W2CoPt2Ni (#99) by MGGAC => total magnetic moment per atom 0.4 μB per atom
C12H16CdN2O8 (#12), under an applied pressure of 3 GPa by DSH => calculated min. direct gap 6.181 eV